DFT results

In vacancy near the interface of Al2O3 on cation-terminated In0.5Ga0.5As(001), cation-terminated In0.5Ga0.5As(001)/Al2O3, lower face, interface 2, 0.3 Å inside the In0.5Ga0.5As, 2 As + 3 O site coordination by HISS (remark: one site in one model; one charge is only metastable; includes a wider rearrangement of the stack; the same calculation in HSE06 missed its lab check) -> (-2/-3) charge transition level above the VBM of In0.5Ga0.5As 1.00 eV